Calculated properties

AlGa4NSb4 (R3m) by HSE06 → density of states within about 0.2 eV of the Fermi level 0.091 states/eV per atom
Fe2Ge2La (I4/mmm) by PBEsol → density of states within about 0.2 eV of the Fermi level 0.841 states/eV per atom
full-Heusler Ru2SiV, at 7.5 GPa by WC (remark: not the ground state) → density of states within about 0.2 eV of the Fermi level 0.782 states/eV per atom, mean Fermi velocity 2.122 10⁵ m/s, spin polarisation near the Fermi level 71.48 %, largest spin moment on one atom 0.751 μB
NiPdSn4 (P4/mmm), at 4 GPa by PBEsol → density of states within about 0.2 eV of the Fermi level 0.416 states/eV per atom
AlBaCu2S4 (I-42m) by PBEsol+D3(BJ) → density of states within about 0.2 eV of the Fermi level 0.489 states/eV per atom
Sn2Zn (Fm-3m) by AM05 (remark: doubtful: the k-mesh, or the interpolation on it, may be too coarse) → density of states within about 0.2 eV of the Fermi level 0.173 states/eV per atom, mean Fermi velocity 6.645 10⁵ m/s
Ni4AuSn3 (P4/mmm), on the lattice of Ni4AuGa3 by PBEsol → density of states within about 0.2 eV of the Fermi level 0.371 states/eV per atom
Co2MoNb2Ta (Fmm2) by r2SCAN+rVV10 → density of states within about 0.2 eV of the Fermi level 0.871 states/eV per atom
HfMoGe4 (C2/m) by WC → density of states within about 0.2 eV of the Fermi level 0.316 states/eV per atom
Hf4PdPt (P4/mmm), uniaxial strain ∥ [001]: +1.2% by TM → density of states within about 0.2 eV of the Fermi level 0.560 states/eV per atom, energy relative to the unstrained cell 0.784 meV/atom, uniaxial stress, positive in tension 1.063 GPa
AuCNb2 (R3m) by rev-vdW-DF2 → density of states within about 0.2 eV of the Fermi level 0.702 states/eV per atom, mean Fermi velocity 3.732 10⁵ m/s
La6MnN2Zn (I4/mmm), +2.4% equibiaxial strain in (110) by vdW-DF2 → density of states within about 0.2 eV of the Fermi level 1.020 states/eV per atom, spin polarisation near the Fermi level -7.95 %, largest spin moment on one atom 3.820 μB
Sn2HfTe6 (C2/m), on the lattice of Sn2TiTe6 by optB86b-vdW → density of states within about 0.2 eV of the Fermi level 0.708 states/eV per atom
As4MoTa2W (Amm2) by r2SCAN → density of states within about 0.2 eV of the Fermi level 0.397 states/eV per atom
WTiRu6 (P-6m2) by HSE06 → density of states within about 0.2 eV of the Fermi level 0.866 states/eV per atom
AgTiZr (I4mm), uniaxial strain ∥ [100]: +2% by r2SCAN+D3(BJ) → density of states within about 0.2 eV of the Fermi level 0.547 states/eV per atom, mean Fermi velocity 3.671 10⁵ m/s, energy relative to the unstrained cell 2.464 meV/atom, uniaxial stress, positive in tension 2.099 GPa
Hf3Rh2Ti (P4mm) by LDA → density of states within about 0.2 eV of the Fermi level 0.722 states/eV per atom
S2SnTe2W (P3m1) by HSE06 (remark: doubtful) → density of states within about 0.2 eV of the Fermi level 0.200 states/eV per atom
HNb2 (C2/m) by HSE06 → density of states within about 0.2 eV of the Fermi level 0.432 states/eV per atom, mean Fermi velocity 6.279 10⁵ m/s
Ga2In3Rh (Immm) by MS-PBEl → density of states within about 0.2 eV of the Fermi level 0.411 states/eV per atom
L21 InPd2Y by HISS → density of states within about 0.2 eV of the Fermi level 0.396 states/eV per atom, mean Fermi velocity 8.904 10⁵ m/s
PSc2Se (P4/mmm), keeping the Sc2AsSe lattice by WC → density of states within about 0.2 eV of the Fermi level 0.413 states/eV per atom, mean Fermi velocity 6.029 10⁵ m/s
MoV5 (P-3m1), (0001) biaxial strain, ε∥ = +2.4%, ε⊥ = 0 by r2SCAN → density of states within about 0.2 eV of the Fermi level 1.454 states/eV per atom, energy relative to the unstrained cell 20.48 meV/atom, mean in-plane stress, positive in tension 9.235 GPa
Ba2LaO6Zr (C2/m), uniaxial strain ∥ [010]: -2.4% by r2SCAN → density of states within about 0.2 eV of the Fermi level 1.016 states/eV per atom, energy relative to the unstrained cell 3.857 meV/atom, uniaxial stress, positive in tension -3.166 GPa